First-principles data

According to PBEsol, Pd2WNbSi2 (space group P2_1/m, No. 11) has a formation energy of -0.53 eV per atom.
According to r²SCAN, ZrCu2Tl2S4 (space group C2/m, No. 12) has a formation energy of -0.92 eV per atom.